Computed values

Within DFT (r2SCAN), GaCuMn (space group P6̄2m, hexagonal) is found to have a 3d orbital population per Mn atom (occupied states) of 5.6, a Mn 3d-band center vs. E_F (occupied states) of -3.16 eV, a 3d orbital population per Cu atom (occupied states) of 9.7, a Cu 3d-band center vs. E_F (occupied states) of -3.65 eV, a 4s orbital population per Ga atom (occupied states) of 1.3 and a Ga 4s-band center vs. E_F (occupied states) of -7.14 eV. Within DFT (r2SCAN), Pt₂RhRu (space group R3m, rhombohedral) is found to have a 4d orbital population per Ru atom (occupied states) of 7.1, a Ru 4d-band center vs. E_F (occupied states) of -3.19 eV, a 4d orbital population per Rh atom (occupied states) of 8.1, a Rh 4d-band center vs. E_F (occupied states) of -3.22 eV, a 5d orbital population per Pt atom (occupied states) of 8.9 and a Pt 5d-band center vs. E_F (occupied states) of -3.72 eV. Within r2SCAN+rVV10, KCs₂Te₃ (space group Cmcm, orthorhombic) is found to have a 5p orbital population per Cs atom (occupied states) of 6.0, a Cs 5p-band center vs. E_F (occupied states) of -9.05 eV, a 3p orbital population per K atom (occupied states) of 6.0, a K 3p-band center vs. E_F (occupied states) of -14.41 eV, a 5s orbital population per Te atom (occupied states) of 1.9 and a Te 5s-band center vs. E_F (occupied states) of -10.40 eV. bonshtedtite (Na₃FeCO₇P) was studied in r2SCAN+U, where its 2p orbital population per O atom (occupied states) equals 5.0 and its centre of gravity of the occupied O 2p states with respect to the top of the valence band equals -4.40 eV. Within r2SCAN+U, ZrMn₂Ba₃O₉ (space group P6₃/mmc, hexagonal) is found to have a 5p orbital population per Ba atom (occupied states) of 5.9, a centre of gravity of the occupied Ba 5p states with respect to the top of the valence band of -10.43 eV, a 3d orbital population per Mn atom (occupied states) of 4.8, a centre of gravity of the occupied Mn 3d states with respect to the top of the valence band of -3.64 eV, a 4d orbital population per Zr atom (occupied states) of 1.9 and a centre of gravity of the occupied Zr 4d states with respect to the top of the valence band of -3.03 eV. CsIn2NpI6 (space group R3) was studied in r2SCAN+U, where its 5p orbital population per Cs atom (occupied states) equals 6.0, its centre of gravity of the occupied Cs 5p states with respect to the top of the valence band equals -8.55 eV, its 5s orbital population per In atom (occupied states) equals 1.9, its centre of gravity of the occupied In 5s states with respect to the top of the valence band equals -3.01 eV, its 5p orbital population per In atom (occupied states) equals 0.9 and its 6d orbital population per Np atom (occupied states) equals 1.8. Within DFT (r2SCAN), NdS₂ (space group P2₁/c, monoclinic) is found to have a 5d orbital population per Nd atom (occupied states) of 1.8, a 3p orbital population per S atom (occupied states) of 4.5 and a centre of gravity of the occupied S 3p states with respect to the top of the valence band of -2.85 eV. Lu₂CaS₄ (space group Pnma, orthorhombic) was studied in DFT (r2SCAN), where its 5d orbital population per Lu atom (occupied states) equals 1.8, its 4f orbital population per Lu atom (occupied states) equals 14, its centre of gravity of the occupied Lu 4f states with respect to the top of the valence band equals -3.94 eV, its 3p orbital population per S atom (occupied states) equals 4.9 and its centre of gravity of the occupied S 3p states with respect to the top of the valence band equals -2.11 eV. Within DFT (r2SCAN), Pd₄Ca₅ (space group C2/m, monoclinic) is found to have a 4d orbital population per Pd atom (occupied states) of 9.7 and a Pd 4d-band center vs. E_F (occupied states) of -2.83 eV. Within DFT (r2SCAN), RuP₃ (space group P1̄, triclinic) is found to have a 4d orbital population per Ru atom (occupied states) of 7.4, a centre of gravity of the occupied Ru 4d states with respect to the top of the valence band of -2.57 eV, a 3p orbital population per P atom (occupied states) of 3.3 and a centre of gravity of the occupied P 3p states with respect to the top of the valence band of -4.22 eV. Al₄Pd₃RhLa₂ (space group P4̄m2, tetragonal) was studied in DFT (r2SCAN), where its 4d orbital population per Pd atom (occupied states) equals 9.3, its Pd 4d-band center vs. E_F (occupied states) equals -3.78 eV, its 3p orbital population per Al atom (occupied states) equals 2.0 and its Al 3p-band center vs. E_F (occupied states) equals -2.74 eV. AgY₂F₇ (space group R3̄m, rhombohedral) was studied in DFT (r2SCAN), where its 4d orbital population per Ag atom (occupied states) equals 10, its centre of gravity of the occupied Ag 4d states with respect to the top of the valence band equals -0.61 eV, its 4d orbital population per Y atom (occupied states) equals 0.9, its centre of gravity of the occupied Y 4d states with respect to the top of the valence band equals -5.18 eV, its 2p orbital population per F atom (occupied states) equals 5.6 and its centre of gravity of the occupied F 2p states with respect to the top of the valence band equals -4.30 eV. Cu2GaAlTe4 (space group I-4) was studied in r2SCAN+rVV10, where its 3d orbital population per Cu atom (occupied states) equals 9.8, its centre of gravity of the occupied Cu 3d states with respect to the top of the valence band equals -2.28 eV, its 4s orbital population per Ga atom (occupied states) equals 1.2, its centre of gravity of the occupied Ga 4s states with respect to the top of the valence band equals -7.47 eV, its 4p orbital population per Ga atom (occupied states) equals 1.9 and its 3p orbital population per Al atom (occupied states) equals 1.8. Within DFT (r2SCAN), InTlF₄ (space group C2/c, monoclinic) is found to have a 5p orbital population per In atom (occupied states) of 0.6, a centre of gravity of the occupied In 5p states with respect to the top of the valence band of -4.24 eV, a 2p orbital population per F atom (occupied states) of 5.6 and a centre of gravity of the occupied F 2p states with respect to the top of the valence band of -3.19 eV. Pd₅CaSb₂ (space group Immm, orthorhombic) was studied in DFT (r2SCAN), where its 4d orbital population per Pd atom (occupied states) equals 9.4, its Pd 4d-band center vs. E_F (occupied states) equals -3.00 eV, its 5s orbital population per Sb atom (occupied states) equals 1.6, its Sb 5s-band center vs. E_F (occupied states) equals -10.21 eV, its 5p orbital population per Sb atom (occupied states) equals 3.5 and its Sb 5p-band center vs. E_F (occupied states) equals -4.05 eV. La2IrSn (space group P21/m) was studied in DFT (r2SCAN), where its 5s orbital population per Sn atom (occupied states) equals 1.4, its Sn 5s-band center vs. E_F (occupied states) equals -7.25 eV, its 5p orbital population per Sn atom (occupied states) equals 2.8 and its Sn 5p-band center vs. E_F (occupied states) equals -1.99 eV. BaAsSe2F (space group P-1) was studied in r2SCAN+rVV10, where its 5p orbital population per Ba atom (occupied states) equals 6.0, its centre of gravity of the occupied Ba 5p states with respect to the top of the valence band equals -11.53 eV, its 4s orbital population per As atom (occupied states) equals 1.8, its centre of gravity of the occupied As 4s states with respect to the top of the valence band equals -10.25 eV, its 4p orbital population per As atom (occupied states) equals 2.5 and its centre of gravity of the occupied As 4p states with respect to the top of the valence band equals -3.12 eV. PdLaCa₂Ba (space group P4/mmm, tetragonal) was studied in DFT (r2SCAN), where its 5p orbital population per Ba atom (occupied states) equals 6.0, its Ba 5p-band center vs. E_F (occupied states) equals -14.54 eV, its 5d orbital population per La atom (occupied states) equals 2.6, its La 5d-band center vs. E_F (occupied states) equals -1.22 eV, its 4f orbital population per La atom (occupied states) equals 0.1 and its La 4f-band center vs. E_F (occupied states) equals -2.11 eV. Within DFT (r2SCAN), Sr3MgSiN4 (space group Pnna) is found to have a 3p orbital population per Si atom (occupied states) of 1.1, a centre of gravity of the occupied Si 3p states with respect to the top of the valence band of -3.41 eV, a 2p orbital population per N atom (occupied states) of 4.7 and a centre of gravity of the occupied N 2p states with respect to the top of the valence band of -1.82 eV. Within DFT (r2SCAN), Ga₂YLa (space group Amm2, orthorhombic) is found to have a 4s orbital population per Ga atom (occupied states) of 1.1, a Ga 4s-band center vs. E_F (occupied states) of -5.99 eV, a 4p orbital population per Ga atom (occupied states) of 2.4 and a Ga 4p-band center vs. E_F (occupied states) of -1.69 eV. Within r2SCAN+rVV10, C₁₃H₉BrF₃N (space group P2₁/m, monoclinic) is found to have a 2p orbital population per C atom (occupied states) of 2.7, a centre of gravity of the occupied C 2p states with respect to the top of the valence band of -4.81 eV, a 1s orbital population per H atom (occupied states) of 0.7, a centre of gravity of the occupied H 1s states with respect to the top of the valence band of -5.10 eV, a 2p orbital population per N atom (occupied states) of 3.5 and a centre of gravity of the occupied N 2p states with respect to the top of the valence band of -3.22 eV. Au₄Cu₂Y₃ (space group C2/m, monoclinic) was studied in DFT (r2SCAN), where its 4d orbital population per Y atom (occupied states) equals 2.1, its Y 4d-band center vs. E_F (occupied states) equals -2.71 eV, its 3d orbital population per Cu atom (occupied states) equals 9.8, its Cu 3d-band center vs. E_F (occupied states) equals -2.75 eV, its 5d orbital population per Au atom (occupied states) equals 9.6 and its Au 5d-band center vs. E_F (occupied states) equals -5.03 eV. Within DFT (r2SCAN), AgCaF₃ (space group Pnma, orthorhombic) is found to have a 4d orbital population per Ag atom (occupied states) of 10, a centre of gravity of the occupied Ag 4d states with respect to the top of the valence band of -0.72 eV, a 2p orbital population per F atom (occupied states) of 5.8 and a centre of gravity of the occupied F 2p states with respect to the top of the valence band of -3.36 eV. ZrInTlSe₃ (space group P2₁/m, monoclinic) was studied in r2SCAN+rVV10, where its 4d orbital population per Zr atom (occupied states) equals 2.6, its 4p orbital population per Se atom (occupied states) equals 4.6 and its centre of gravity of the occupied Se 4p states with respect to the top of the valence band equals -3.08 eV.